compound, space group, case, functional, volume per atom [Å³ per atom]
Sc3CoNiPt, I4/mmm, -, BEEF-vdW, 16.6
Ga5Al3N7As, P3m1, -, r2SCAN meta-GGA, 12.2
CuPt-type InGaP2, -, +3% biaxial strain parallel to (10-10), r2SCAN meta-GGA, 23.9
La2Y2O4TeSe, Amm2, -, DFT (PBEsol), 19.4
TiNbPt6, P4/mmm, -, PET-MAD-S 1.6 (machine-learned potential), 15.4
Cd3ZnS4, P-4m2, -, BLYP, 26.3
MnPd2Cu, Fm-3m, -, r2SCAN+rVV10, 13.8
WAuSe4, P2/m, -, DFT (PBEsol), 22.5